Computed values

Compound	Symmetry	Theory	Remark	Result
K₂PbHgCl₆	R3, rhombohedral	DFT-PBEsol	-	mean atomic volume 30.0 Å^3/atom
HfZr₃Pt₂	P4mm, tetragonal	AM05	-	near-Fermi-level density of states (DOS, window half-width ≈ 0.2 eV) 0.509 states/eV per atom
Ti₆Zn₄AlCd	C2/m, monoclinic	DFT-r2SCAN	doubtful	vt (polycrystal) 3.284 km/s; ΘD (elastic) 430.8 K
HgGaAsS	R3m, rhombohedral	DFT-r2SCAN	without LO-TO splitting	highest-frequency Γ mode without LO–TO splitting 323 1/cm